Compound & Space group & Case & Functional & Result \\
\hline
tetragonal Co₅Pd & P4/mmm, #123 & - & DFT-PBEsol & volume per atom 11.2 Å³ per atom \\
stannite Ag₂CdGeSe₄ & - & substitutional Au on the Ag site, 1 out of 10 & DFT-r2SCAN & a 5.896 Å; c lattice constant 12.16 Å; mean dopant–neighbour distance over the 4 closest atoms 2.602 Å; change in average atomic volume -0.112 % \\
Zr2NiPt & Pmc21 & - & MACE-MPA-0 (machine-learned potential) & heat of formation -0.75 eV atom⁻¹ \\
tetragonal HgSe₄SiTl₂ & I4̄2m, #121 & neutral Si-site vacancy, pure-element reservoirs, 32-atom supercell & DFT-PBEsol & E_form 3.35 eV \\
(1 1 0) monoclinic Sn₅Te₆ surface & C2/m, #12 & film thickness 6.2 Å & r2SCAN+D3(BJ)-ATM & work function φ 4.59 eV \\
(112̄0) rhombohedral CuGdO₂ surface & R3̄m, #166 & film thickness 5.4 Å & HISS & magnetic moment 1.75 Bohr magnetons per atom \\
orthorhombic Ni₂P₂Yb & Fmmm, #69 & - & DFT-r2SCAN & computed band gap 0.00 eV \\
Ti4AuIn3 & P4/mmm & - & r2SCAN+SOC & density of states N(E) averaged over approximately EF ± 0.4 eV 0.859 states/eV per atom \\
RbKGeF6 & P3m1 & - & DFT-PBEsol & K0 26 GPa \\
cubic Cu₃MoSe₄ & P4̄3m, #215 & - & PBEsol+DMFT & long-time d-shell moment in the paramagnet (maximum over sites) 0.644 μB; max. d-shell μ_inst 1.844 μB \\
(1 0 0) orthorhombic Al₂B₂Fe₂Pd surface & Cmmm, #65 & film thickness 4.3 Å & DFT-PBEsol & work function φ 4.67 eV \\
InZnVF6 & P312 & (11-20) surface, 5.3 Å film & DFT-PBEsol & maximum site-projected spin moment 1.520 μB \\